Simulation summary

crystal; case; functional; remark; result
gas-phase ligand-exchange reaction WOCl4 + SiH2Cl2 → WH(O)Cl3 + SiHCl3; -; PW6B95-D3(BJ)//ωB97X-D3(BJ); not checked against measurements; singlet TS enthalpy relative to isolated reactants (T = 298 K) 63.4 kJ/mol
gas-phase reaction BiEt3 → BiHEt2 + C2H4; -; CCSD(T)//PBE0-D3(BJ); not checked against measurements; ΔH‡_298K for a single step 217.6 kJ/mol
insertion channel of the gas-phase SiCl2 + BCl3 reaction leading to BCl2SiCl3; -; PBE0-D3(BJ)//ωB97X-D3(BJ); the same calculation in ωB97M-V missed its lab check on activation energies; singlet TS enthalpy relative to isolated reactants (T = 298 K) -9.0 kJ/mol
gas-phase reaction GaH2(NH2) → GaH + NH3; -; ωB97M-V//PBE0-D3(BJ); not checked against measurements; "ΔH‡_298K for a single step 264.2 kJ/mol; single-step Gibbs free energy barrier at 298 K and 1 bar 261 kJ/mol; single-step Gibbs free energy barrier at 500 K and 1 bar 260 kJ/mol; single-step Gibbs free energy barrier at 700 K and 1 bar 258 kJ/mol"
the gas-phase reaction Al(N(CH3)2)2(Me-amd) → AlH(N(CH3)2)(Me-amd) + CH3NCH2; Me-amd: N,N'-dimethylacetamidinate; optB88-vdW//PBE0-D3(BJ); the same calculation in ωB97M-V missed its lab check on main-group barriers; activation enthalpy ΔH‡ at 298 K, one step 187.0 kJ/mol
gas-phase insertion WH2Cp2 + SiCl2 → WH(SiHCl2)Cp2; -; r²SCAN-D4//ωB97X-D3(BJ); the same calculation in ωB97M-V missed its lab check on activation energies; singlet TS enthalpy relative to isolated reactants (T = 298 K) 13.6 kJ/mol
gas-phase reaction BH2F → BF + H2; -; PBE0-D3(BJ); the same calculation in ωB97M-V missed its lab check on main-group barriers; "activation enthalpy ΔH‡ at 298 K, one step 386.9 kJ/mol; activation entropy at 298 K and 1 bar (one step) 7 J/(mol K)"
gas-phase reaction Nb(OEt)5 + H2 → NbH(OEt)4 + EtOH; -; CCSD(T)//PBE0-D3(BJ); "not checked against measurements; the saddle lies below the separated products"; apparent enthalpy barrier of the single step at 298 K, relative to infinitely separated reactants 110.1 kJ/mol
the gas-phase reaction Al(CH3CH(CH3)O)Cl2 → AlHCl2 + CH3C(CH3)O; -; ωB97M-V//PBE0-D3(BJ); "this method missed its lab check on main-group barriers; the saddle lies below the separated products"; activation enthalpy ΔH‡ at 298 K, one step 117.5 kJ/mol
gas-phase reaction Mn(EtCp)2 + NH3 → Mn(EtCp)(NH2) + EtCpH; -; ωB97M(2)//PBE0-D3(BJ); "not checked against measurements; the functionals disagree widely; a ground state's spin is unsure; the products need a change of spin; the barrier from the reactants' complex may be much higher"; apparent enthalpy barrier of the single step at 298 K, relative to infinitely separated reactants 220.6 kJ/mol
the gas-phase reaction GeH3Ph → GeH2 + C6H6; -; CCSD(T)//PBE0-D3(BJ); not checked against measurements; ΔH‡_298K for a single step 234.2 kJ/mol
the gas-phase reaction Al(N(CH3)2)(C2H5)2 → AlH(N(CH3)2)(C2H5) + C2H4; -; r²SCAN+rVV10//PBE0-D3(BJ); the same calculation in ωB97M-V missed its lab check on main-group barriers; activation enthalpy ΔH‡ at 298 K, one step 141.4 kJ/mol
gas-phase reaction W(NtBu)2(NMe2)2 → W(NtBu)2H(NMe2) + MeN=CH2; -; ωB97M(2)//PBE0-D3(BJ); not checked against measurements; ΔH‡_298K for a single step 206.3 kJ/mol
the gas-phase reaction Al(N(CH3)2)Br2 → AlHBr2 + CH3NCH2; -; ωB97M(2)//PBE0-D3(BJ); "the same calculation in ωB97M-V missed its lab check on main-group barriers; the saddle lies below the separated products"; activation enthalpy ΔH‡ at 298 K, one step 168.8 kJ/mol
gas-phase abstraction Ru(cymene)(chd) + OH → Ru(cyclo[C(CH(CH3)2)CHCHC(CH2)CHCH])(chd) + H2O; chd: 1,3-cyclohexadiene, cymene: p-cymene; r²SCAN-D4//ωB97X-D3(BJ); the same calculation in ωB97M-V missed its lab check on activation energies; enthalpy of activation at 298 K (doublet pathway, from separated reactants) -88.9 kJ/mol
the gas-phase reaction MoCl5 + cyclo[NHSiH2NHSiH2] → Mo(cyclo[NSiH2NHSiH2])Cl4 + HCl; "second reactant: a molecular model of a silazane ring of two Si; surface modeled: silicon nitride"; ωB97M-V//ωB97X-D3(BJ); "not checked against measurements; a structure keeps a stray imaginary mode"; enthalpy of activation at 298 K (doublet pathway, from separated reactants) -9.3 kJ/mol